DFT results

| Formula | Symmetry | Functional | Result |
|---|---|---|---|
| tetragonal actinium magnesium sulfide (Ac2MgS4) | I-42d | r2SCAN | magnetization M 0.0 μ_B/atom |
| DyAu2Ga | P21/c | PBE | density 12.97 g/cc; D(E_F) 0.36 per eV per atom |